With BLYP, we obtain for monoclinic YCuTeS [Cm, monoclinic] a mixing enthalpy with respect to P3m1 YCuS2 and P3m1 YCuTe2 of 33.45 meV per atom.